We ran HISS on vanadium (V, which isn't a vacancy) on Sn's site in rutile SnO2 (P42/mnm) (net spin 1 μB at charge 0 and 2 μB at charge -1) (remark: such values missed their lab check) and found that its Franck–Condon shift dFC in charge state 0, from the geometry of charge state -1 is 0.99 eV, its Huang–Rhys S of the final charge state 0 after a vertical transition at the geometry of charge state -1 is 13, its effective phonon energy at charge 0, 0/-1 configuration coordinate is 72 meV, its Franck–Condon shift dFC in charge state -1, from the geometry of charge state 0 is 0.99 eV, its Huang–Rhys S of the final charge state -1 after a vertical transition at the geometry of charge state 0 is 14 and its effective phonon energy at charge -1, 0/-1 configuration coordinate is 69 meV.

We ran RPBE on rescaled r2SCAN geometries on a free-standing 1.36 nm diameter [010] nanowire of PdSi (Pnma) (34 atoms per repeat, as Pd17Si17, 300 K, current along the wire) (remark: not checked against measurements) and found that its ballistic conductance G with a rigid -0.2 eV shift of the Fermi level is 7.73 G₀, its ballistic conductance G with a rigid -0.1 eV shift of the Fermi level is 8.00 G₀, its ballistic conductance G with a rigid +0.1 eV shift of the Fermi level is 7.11 G₀ and its ballistic conductance G with a rigid +0.2 eV shift of the Fermi level is 7.60 G₀.

When a Si dangling bond (backed by one Ge, one O and one Si) with Sb in place of the Si near the interface of HfO2/SiO2 on Si0.5Ge0.5(001) strained to Si (0.6 Å into the Si0.5Ge0.5 from interface 1, the upper (001) face of Si0.5Ge0.5 against SiO2) is calculated with hybrid DFT (HSE06) (remark: one site in one model; not checked against measurements), the passivation reaction energy (negative if exothermic) exchanging atoms with rhombohedral Sb and Si (Fermi level at mid-gap of Si0.5Ge0.5) is 0.18 eV.

We ran rev-vdW-DF2//r2SCAN+rVV10 on the reaction Si2Cl6(g) → SiCl3* + SiCl3* (dissociative adsorption) at neighbouring atoms of two dimers in one row (bare Si and bare Si) on otherwise H-passivated Si(001)-2×1 surface (2.36 nm² simulation cell) (remark: not checked against measurements) and found that its reaction energy relative to the separated reactants is -2.97 eV.

We ran r2SCAN+rVV10 on the reaction ZrCp(NMe2)3 → Zr(C5H5)(NMe2)2* + NMe2* (dissociative adsorption) on bare Ge(100)-p(2×2), buckled-dimer reconstruction (1.28 nm² simulation cell) (remark: the saddle covers only a later part of the step) and found that its R(Zr-Ge) in the transition-state geometry, new bond is 2.87 Å, its R(N-Ge) in the transition-state geometry, new bond is 1.94 Å, its R(Zr-N) in the transition-state geometry, bond broken is 3.07 Å and its lower limit of the transition-state imaginary frequency is 32 cm^-1.

When a Zn atom (bonded to 5 O; 3.30 Å from the defect) at an O vacancy (charge 0; the missing O was bonded to 2 Ga and 1 Zn; nearest metals Zn at 1.5 Å, Ga at 1.8 Å, Ga at 2.1 Å, Zn at 3.1 Å and Zn at 3.3 Å) in amorphous mixed oxide of indium, gallium and zinc in the atomic proportions 1:1:2 is calculated with LAK on r2SCAN geometries (remark: such values missed their lab check; a learned potential made the glass; includes a lasting rearrangement of the glass), the ⁶⁷Zn quadrupolar coupling constant C_Q is 27.7 MHz.

We ran HSE06 ΔSCF on r2SCAN+rVV10 geometries on a C atom (in C2H6N; bonded to 3 H and N; 2.3 Å above the adsorbate-free surface's top heavy atom) of reacted Ti(NMe2)4 (split into C6H18N3Ti (on N and Si) and C2H6N (on Si)) on adsorbate-free β-Si3N4(0001) (surface coverage 0.67 nm⁻²) (remark: its lab check passed, but had no case like this; the surface is metastable, as it has a lower form; other products may be lower) and found that its C 1s core-level binding energy (CLBE, from the surface's pre-adsorption vacuum level, aligned to one measured peak) is 291.01 eV.

When gaseous ZrCl3(hfac) (name: trichloro(hexafluoroacetylacetonato)zirconium) is calculated with ωB97M-V//ωB97X-D3(BJ), the C 2p contribution to the orbital occupied by the extra electron at the optimized anion geometry is 64 %, the O 2p contribution to the orbital occupied by the extra electron at the optimized anion geometry is 21 %, the Zr 4d contribution to the orbital occupied by the extra electron at the optimized anion geometry is 5 %, the F 2p contribution to the orbital occupied by the extra electron at the optimized anion geometry is 4 % and the r_rms (added-electron orbital, anion at its optimized geometry) is 2.0 Å.

When a single Au adatom at an A step (with a square microfacet) of Ag(111) is calculated with transition-state theory on RPBE with r2SCAN+rVV10's prefactor (remark: the same calculation in r2SCAN+rVV10 missed its lab check on barriers), the ledge-diffusion hop rate per path along the step bottom at 25 °C is 4.9e+07 s⁻¹, the ledge-diffusion hop rate per path along the step bottom at 100 °C is 4.2e+08 s⁻¹, the ledge-diffusion hop rate per path along the step bottom at 250 °C is 4.9e+09 s⁻¹ and the ledge-diffusion hop rate per path along the step bottom at 400 °C is 1.9e+10 s⁻¹.

When the aqueous reaction with reactants H2O2 and AlCl2(SbH2)(H2O) and products H2O and AlCl2(OSbH2)(H2O) (1 M undissociated species in pure water, implicit solvent only) is calculated with ωB97M-V/SMD//B3LYP-D4 (remark: checked against only a few measurements), the Gibbs free energy of reaction at 25 °C is -440.8 kJ/mol and the ΔrE (electronic) is -452.1 kJ/mol.

We ran rev-vdW-DF2//r2SCAN+rVV10 on the reaction Al(CH3COO)* + F* + CH3COOH(g) → Al(CH3COO)2* + HF(g) at a top Al atom (originally bonded to 3 F and 3 O) on fluorinated α-Al2O3(0001), θ(F) = 10.2 nm⁻² (rebuilt surface structure, A_cell = 1.37 nm²) (remark: not checked against measurements; the surface has many rebuilt forms, and lower ones may exist) and found that its ligand uptake energy (negative = exothermic) is -0.48 eV.

When SiH2Cl2* → SiH2Cl* + Cl* on Ni/Si-terminated NiSi(111) with 1.3 iPr-amd per nm² (1.54 nm² cell, iPr-amd: N,N'-diisopropylacetamidinate) is calculated with RPBE//rev-vdW-DF2 (remark: the reactant is unbound in this method, so this means little), the activation barrier relative to the adsorbed reactant is 0.92 eV.